| compound | space group | method | width of hyperbolic range [eV] | mean interband ε2 from 800 to 2500 nm |
|---|---|---|---|---|
| tetragonal Y4In3Al | P4/mmm | r2SCAN meta-GGA | 0.00 | 30 |